First-principles data

diamond cubic Si, C<sub>i</sub>-Ge<sub>Si</sub>, charge -1, spin 1/2, about Cs symmetry, nucleus: Si with 1 C at 1.80 Å and 3 Si at 2.32 to 2.44 Å, 2.72 Å from the atom with the most spin by PBEsol on HSE06 geometries (remark: the isotropic part lacks core polarization) -> isotropic HFCC of ²⁹Si -43.1 MHz, axial component b of the ²⁹Si hyperfine tensor (A∥ = a + 2b) -0.41 MHz